Calculated properties

With DFT (r2SCAN), we obtain for K diffusion by exchange with a vacancy in AlIr [No. 221] (substitutional on the Al site, paired with V_Al) a q_Bader(K) at the transition state of 0.53 e, a transition-state potassium magnetic moment of 0 Bohr magnetons, a relaxation volume at the saddle point of 11.6 Å^3, a d_min(K-Ir) at the TS of 2.70 angstrom and a d_min(K-Al) at the TS of 3.00 angstrom.